First-principles data

crystal & symmetry & case & method & remark & result \\
\hline
AlInGa2O6 & R3 & - & PBEsol & doubtful & directional harmonic mean hole mass ⟨1/m$_{h}$*⟩⁻¹ 1.592 m0 \\
MgCo2O4 & Pmmn & -1.2% biaxial strain in the (100) plane & r2SCAN & doubtful & directional harmonic mean hole mass ⟨1/m$_{h}$*⟩⁻¹ 3.237 m0 \\
LuYBi$_{2}$O$_{6}$ & P3m1 & - & PBEsol & - & directional harmonic mean hole mass ⟨1/m$_{h}$*⟩⁻¹ 0.542 m0 \\
HfAl$_{2}$SnO$_{6}$ & P4/mmm & P = 6 GPa & PBE & - & directional harmonic mean hole mass ⟨1/m$_{h}$*⟩⁻¹ 0.377 m0 \\
ZnHgCdTe$_{3}$ & P3m1 & - & PBE+D3(BJ) & - & directional harmonic mean hole mass ⟨1/m$_{h}$*⟩⁻¹ 0.083 m0 \\
ZnSn$_{2}$CdO$_{4}$ & Imm2 & P = 1.5 GPa & LDA & doubtful & directional harmonic mean hole mass ⟨1/m$_{h}$*⟩⁻¹ 0.465 m0 \\
AlIn2P2As & I-4m2 & - & PBEsol & - & directional harmonic mean hole mass ⟨1/m$_{h}$*⟩⁻¹ 0.158 m0; Hill-averaged shear modulus G$_{H}$ 33.46 GPa; Young's modulus E in the Hill approximation 86.41 GPa; stiffness matrix element C11 122.5 GPa; stiffness matrix element C12 32.38 GPa \\
B$_{6}$N$_{5}$P & Cm & (010) biaxial strain, ε$_{∥}$ = +2%, ε$_{⊥}$ = 0 & GFN1-xTB (tight binding) & doubtful & directional harmonic mean hole mass ⟨1/m$_{h}$*⟩⁻¹ 0.587 m0 \\
MoWSe$_{2}$Te$_{2}$ & Cm & +2.4% axial strain along [010] at fixed cross-section & rev-vdW-DF2 & - & directional harmonic mean hole mass ⟨1/m$_{h}$*⟩⁻¹ 1.296 m0; E$_{strain}$ 5.712 meV per atom; uniaxial stress (tension positive) 3.307 GPa \\
SnCdO2 & P4mm & - & PBE+D3(BJ) & - & directional harmonic mean hole mass ⟨1/m$_{h}$*⟩⁻¹ 0.677 m0 \\
Zn2SSe & P3m1 & +2% biaxial strain in the (0001) plane & PBEsol & - & directional harmonic mean hole mass ⟨1/m$_{h}$*⟩⁻¹ 0.325 m0; E$_{strain}$ 6.774 meV per atom; average of the two in-plane principal stresses (tension taken as positive) 2.673 GPa \\
ZnSnO3 & C2/m & at 6 GPa & PBE & doubtful: the differences between the cells may be largely numerical noise or rounding & directional harmonic mean hole mass ⟨1/m$_{h}$*⟩⁻¹ 2.801 m0 \\